reaction C2H6* → 2 CH3* on Si-terminated C54-TiSi2(111); harmonic transition-state theory on RPBE//rev-vdW-DF2 (remark: the reactant is unbound in this method, so this means little); log10 of the rate constant of the forward reaction in s⁻¹ at 200 °C -14.9; log10 of the rate constant of the forward reaction in s⁻¹ at 300 °C -10.2; log10 of the rate constant of the forward reaction in s⁻¹ at 400 °C -6.8
the reaction Ir(CH2CHCHCH2)(Cp)* → Ir(CH2CHCCH2)(Cp)* + H* on Ir(211); harmonic transition-state theory on RPBE//rev-vdW-DF2 (remark: the barrier may be far too high, as the path may not begin at the reactant's lowest pose); log10 of the rate constant of the forward reaction in s⁻¹ at 200 °C 11.9; log10 of the rate constant of the forward reaction in s⁻¹ at 300 °C 12.2; log10 of the rate constant of the forward reaction in s⁻¹ at 400 °C 12.4; log10 of the reverse rate coefficient in s⁻¹ per surface site at 300 °C, for unit coverages of the reacting species -0.6; log10 of the reactive sticking coefficient at 300 °C 0.0
reaction MoCp(CO)2(NO)* → MoCp(CO)(NO)* + CO* on Mo(111); harmonic transition-state theory on r2SCAN+rVV10//rev-vdW-DF2 (remark: the same calculation in rev-vdW-DF2 missed its lab check on barriers; it probably has a faster way to split); log10 of the rate constant of the forward reaction in s⁻¹ at 200 °C 11.8; log10 of the rate constant of the forward reaction in s⁻¹ at 300 °C 12.0; log10 of the rate constant of the forward reaction in s⁻¹ at 400 °C 12.2; log10 of the reverse rate coefficient in s⁻¹ per surface site at 300 °C, for unit coverages of the reacting species 10.0; log10 of the reactive sticking coefficient at 300 °C 0.0
TiBr₄* + AlCl₃* → AlBrCl₃* + TiBr₃* on Al₃Ti(110) (Al termination); harmonic transition-state theory on optB88-vdW//rev-vdW-DF2 (remark: the same calculation in rev-vdW-DF2 missed its lab check on barriers; the program warned about an electronic state; close to its periodic image, so may depend on the cell's size); log10 of the forward rate coefficient in s⁻¹ per surface site at 200 °C, for unit coverages of the reactants 2.4; log10 of the forward rate coefficient in s⁻¹ per surface site at 300 °C, for unit coverages of the reactants 4.3; log10 of the forward rate coefficient in s⁻¹ per surface site at 400 °C, for unit coverages of the reactants 5.6; log10 of the reverse rate coefficient in s⁻¹ per surface site at 300 °C, for unit coverages of the reacting species 10.6
the reaction H2* → 2 H* on Rh(111) precovered with 7.0 Cl per nm², 1.01 nm² cell; harmonic transition-state theory on RPBE//rev-vdW-DF2; log10 of the rate constant of the forward reaction in s⁻¹ at 200 °C 6.4; log10 of the rate constant of the forward reaction in s⁻¹ at 300 °C 7.0; log10 of the rate constant of the forward reaction in s⁻¹ at 400 °C 7.5; log10 of the reverse rate coefficient in s⁻¹ per surface site at 300 °C, for unit coverages of the reacting species 8.7; log10 of the unblocked reaction probability per gas-surface encounter at 300 °C (no blocking by the layer) -5.4
SiHCH₃* → CH₃* + SiH* on Si-terminated PtSi(011) (lattice parameters b < a < c); harmonic transition-state theory on r2SCAN+rVV10//rev-vdW-DF2 (remark: the same calculation in rev-vdW-DF2 missed its lab check on barriers; a stray imaginary mode, so a lower structure may lie near); log10 of the rate constant of the forward reaction in s⁻¹ at 200 °C 1.5; log10 of the rate constant of the forward reaction in s⁻¹ at 300 °C 3.5; log10 of the rate constant of the forward reaction in s⁻¹ at 400 °C 4.9; log10 of the reverse rate coefficient in s⁻¹ per surface site at 300 °C, for unit coverages of the reacting species -0.8
the reaction Ni(CH3)Cl* → NiCl* + CH3* on Al/Ni-terminated NiAl(110); harmonic transition-state theory on rev-vdW-DF2 (remark: this method missed its lab check on barriers); log10 of the rate constant of the forward reaction in s⁻¹ at 200 °C 6.1; log10 of the rate constant of the forward reaction in s⁻¹ at 300 °C 7.2; log10 of the rate constant of the forward reaction in s⁻¹ at 400 °C 8.0; log10 of the reverse rate coefficient in s⁻¹ per surface site at 300 °C, for unit coverages of the reacting species 10.9
reaction Mo((CH3)3CN)N* → MoN* + (CH3)3CN* on Mo/N-terminated β-Mo2N(001); harmonic transition-state theory on optB88-vdW//rev-vdW-DF2 (remark: the same calculation in rev-vdW-DF2 missed its lab check on barriers; the program warned about an electronic state); log10 of the rate constant of the forward reaction in s⁻¹ at 200 °C 2.6; log10 of the rate constant of the forward reaction in s⁻¹ at 300 °C 4.3; log10 of the rate constant of the forward reaction in s⁻¹ at 400 °C 5.5
surface reaction BH₃_ads → BH₂_ads + H_ads on single-crystal Ru(101̄5); harmonic transition-state theory on r2SCAN+rVV10//rev-vdW-DF2 (remark: the same calculation in rev-vdW-DF2 missed its lab check on barriers); log10 of the rate constant of the forward reaction in s⁻¹ at 200 °C 13.0; log10 of the rate constant of the forward reaction in s⁻¹ at 300 °C 13.1; log10 of the rate constant of the forward reaction in s⁻¹ at 400 °C 13.1; log10 of the reverse rate coefficient in s⁻¹ per surface site at 300 °C, for unit coverages of the reacting species 8.2; log10 of the reactive sticking coefficient at 300 °C 0.0
AlH₃(N(CH₃)₃)(a) → AlH₂(N(CH₃)₃)(a) + H(a) on RhAl (110) with Al/Rh termination; harmonic transition-state theory on optB88-vdW//rev-vdW-DF2 (remark: the same calculation in rev-vdW-DF2 missed its lab check on barriers; it probably has a faster way to split); log10 of the rate constant of the forward reaction in s⁻¹ at 200 °C 12.7; log10 of the rate constant of the forward reaction in s⁻¹ at 300 °C 12.8; log10 of the rate constant of the forward reaction in s⁻¹ at 400 °C 12.9; log10 of the reverse rate coefficient in s⁻¹ per surface site at 300 °C, for unit coverages of the reacting species 12.4; log10 of the reactive sticking coefficient at 300 °C 0.0
SiCl₄(ads) → SiCl₃(ads) + Cl(ads) on CoSi(100) with mixed Co/Si termination; harmonic transition-state theory on optB88-vdW//rev-vdW-DF2 (remark: the same calculation in rev-vdW-DF2 missed its lab check on barriers); log10 of the rate constant of the forward reaction in s⁻¹ at 200 °C 6.7; log10 of the rate constant of the forward reaction in s⁻¹ at 300 °C 7.7; log10 of the rate constant of the forward reaction in s⁻¹ at 400 °C 8.5; log10 of the reverse rate coefficient in s⁻¹ per surface site at 300 °C, for unit coverages of the reacting species -2.7; log10 of the reactive sticking coefficient at 300 °C -2.4
the reaction WOI2* → WI2* + O* on W(110); harmonic transition-state theory on optB88-vdW//rev-vdW-DF2 (remark: the same calculation in rev-vdW-DF2 missed its lab check on barriers; further bonds break past the saddle); log10 of the rate constant of the forward reaction in s⁻¹ at 200 °C 4.3; log10 of the rate constant of the forward reaction in s⁻¹ at 300 °C 5.6; log10 of the rate constant of the forward reaction in s⁻¹ at 400 °C 6.6
SiIN(C(CH₃)(NCH₃))(CH₃)* → Me-amd* + SiI* on Si-terminated IrSi(011) (b < a < c), Me-amd: N,N'-dimethylacetamidinate; harmonic transition-state theory on rev-vdW-DF2 (remark: this method missed its lab check on barriers); log10 of the rate constant of the forward reaction in s⁻¹ at 200 °C 6.0; log10 of the rate constant of the forward reaction in s⁻¹ at 300 °C 7.2; log10 of the rate constant of the forward reaction in s⁻¹ at 400 °C 8.1
reaction Mo(N(CH3)2)2* + H* → Mo(N(CH3)2)* + HN(CH3)2* on Si-terminated hexagonal MoSi2(10-11); harmonic transition-state theory on RPBE//rev-vdW-DF2 (remark: a lower path, on which other bonds change too, may exist); log10 of the forward rate coefficient in s⁻¹ per surface site at 200 °C, for unit coverages of the reactants 0.6; log10 of the forward rate coefficient in s⁻¹ per surface site at 300 °C, for unit coverages of the reactants 3.0; log10 of the forward rate coefficient in s⁻¹ per surface site at 400 °C, for unit coverages of the reactants 4.7; log10 of the reverse rate coefficient in s⁻¹ per surface site at 300 °C, for unit coverages of the reacting species -0.3
SiH₃SiHSiH₃(ads) → SiH₃SiH(ads) + SiH₃(ads) on NiSi₂(111) with Si termination; harmonic transition-state theory on optB88-vdW//rev-vdW-DF2 (remark: the same calculation in rev-vdW-DF2 missed its lab check on barriers); log10 of the rate constant of the forward reaction in s⁻¹ at 200 °C 5.4; log10 of the rate constant of the forward reaction in s⁻¹ at 300 °C 6.6; log10 of the rate constant of the forward reaction in s⁻¹ at 400 °C 7.3; log10 of the reverse rate coefficient in s⁻¹ per surface site at 300 °C, for unit coverages of the reacting species 4.8
SiCl₂SiCl₃(ads) → SiCl₃(ads) + SiCl₂(ads) on Mo₃Si(110) with Si termination; harmonic transition-state theory on optB88-vdW//rev-vdW-DF2 (remark: the same calculation in rev-vdW-DF2 missed its lab check on barriers); log10 of the rate constant of the forward reaction in s⁻¹ at 200 °C 8.3; log10 of the rate constant of the forward reaction in s⁻¹ at 300 °C 9.1; log10 of the rate constant of the forward reaction in s⁻¹ at 400 °C 9.6; log10 of the reverse rate coefficient in s⁻¹ per surface site at 300 °C, for unit coverages of the reacting species 4.1
the reaction ScCp2Cl* + AlCl2* → ScCp2* + AlCl3* on Al/Sc-terminated Al3Sc(111); harmonic transition-state theory on rev-vdW-DF2 (remark: this method missed its lab check on barriers); log10 of the forward rate coefficient in s⁻¹ per surface site at 200 °C, for unit coverages of the reactants 8.5; log10 of the forward rate coefficient in s⁻¹ per surface site at 300 °C, for unit coverages of the reactants 9.2; log10 of the forward rate coefficient in s⁻¹ per surface site at 400 °C, for unit coverages of the reactants 9.7; log10 of the reverse rate coefficient in s⁻¹ per surface site at 300 °C, for unit coverages of the reacting species 11.1
CH₃C(CH₂)NCCH₃(a) → CH₃C(CH)NCCH₃(a) + H(a) on the Si-terminated (111) face of CoSi₂; harmonic transition-state theory on r2SCAN+rVV10//rev-vdW-DF2 (remark: the same calculation in rev-vdW-DF2 missed its lab check on barriers); log10 of the rate constant of the forward reaction in s⁻¹ at 200 °C 9.8; log10 of the rate constant of the forward reaction in s⁻¹ at 300 °C 10.0; log10 of the rate constant of the forward reaction in s⁻¹ at 400 °C 10.2; log10 of the reverse rate coefficient in s⁻¹ per surface site at 300 °C, for unit coverages of the reacting species 7.9
HCN(a) → CN(a) + H(a) on the Al-terminated (100) face of RuAl; harmonic transition-state theory on rev-vdW-DF2 (remark: this method missed its lab check on barriers; the saddle has no imaginary mode on a rigid slab); log10 of the rate constant of the forward reaction in s⁻¹ at 200 °C 3.9; log10 of the rate constant of the forward reaction in s⁻¹ at 300 °C 5.6; log10 of the rate constant of the forward reaction in s⁻¹ at 400 °C 6.9; log10 of the reverse rate coefficient in s⁻¹ per surface site at 300 °C, for unit coverages of the reacting species 4.1; log10 of the reactive sticking coefficient at 300 °C 0.0
surface reaction CH₂C_ads → CH₂_ads + C_ads over Co(0001); harmonic transition-state theory on optB88-vdW//rev-vdW-DF2 (remark: the same calculation in rev-vdW-DF2 missed its lab check on barriers); log10 of the rate constant of the forward reaction in s⁻¹ at 200 °C -2.6; log10 of the rate constant of the forward reaction in s⁻¹ at 300 °C 0.2; log10 of the rate constant of the forward reaction in s⁻¹ at 400 °C 2.1; log10 of the reverse rate coefficient in s⁻¹ per surface site at 300 °C, for unit coverages of the reacting species 5.8
AlHCl(ads) → AlH(ads) + Cl(ads) on IrAl(110) with mixed Al/Ir termination; harmonic transition-state theory on RPBE//rev-vdW-DF2 (remark: a bond is so stretched that an adsorbate may be little more than its pieces); log10 of the rate constant of the forward reaction in s⁻¹ at 200 °C -1.8; log10 of the rate constant of the forward reaction in s⁻¹ at 300 °C 0.6; log10 of the rate constant of the forward reaction in s⁻¹ at 400 °C 2.4
*H₂O₂ + *Cl → *OOH + *HCl on Ni(111); harmonic transition-state theory on r2SCAN+rVV10//rev-vdW-DF2 (remark: the same calculation in rev-vdW-DF2 missed its lab check on barriers; only an estimate, as no saddle converged; a reactant or product has no intact minimum); log10 of the forward rate coefficient in s⁻¹ per surface site at 200 °C, for unit coverages of the reactants 3.3; log10 of the forward rate coefficient in s⁻¹ per surface site at 300 °C, for unit coverages of the reactants 4.9; log10 of the forward rate coefficient in s⁻¹ per surface site at 400 °C, for unit coverages of the reactants 6.0
decomposition of surface-bound SiCl₂I to SiClI* and Cl* on Ru/Si-terminated CsCl-type RuSi (110); harmonic transition-state theory on optB88-vdW//rev-vdW-DF2 (remark: the same calculation in rev-vdW-DF2 missed its lab check on barriers; the saddle has no imaginary mode on a rigid slab); log10 of the rate constant of the forward reaction in s⁻¹ at 200 °C 4.2; log10 of the rate constant of the forward reaction in s⁻¹ at 300 °C 5.7; log10 of the rate constant of the forward reaction in s⁻¹ at 400 °C 6.8; log10 of the reverse rate coefficient in s⁻¹ per surface site at 300 °C, for unit coverages of the reacting species 11.2
chlorine transfer from adsorbed SiCl₃OCH(CH₂N(CH₃)₂)(CH₃) to the Ni/Si-terminated NiSi(111) surface leaving adsorbed SiCl₂OCH(CH₂N(CH₃)₂)(CH₃); harmonic transition-state theory on optB88-vdW//rev-vdW-DF2 (remark: the same calculation in rev-vdW-DF2 missed its lab check on barriers; it probably has a faster way to split); log10 of the rate constant of the forward reaction in s⁻¹ at 200 °C 2.2; log10 of the rate constant of the forward reaction in s⁻¹ at 300 °C 4.1; log10 of the rate constant of the forward reaction in s⁻¹ at 400 °C 5.4; log10 of the reverse rate coefficient in s⁻¹ per surface site at 300 °C, for unit coverages of the reacting species -5.9; log10 of the reactive sticking coefficient at 300 °C -1.7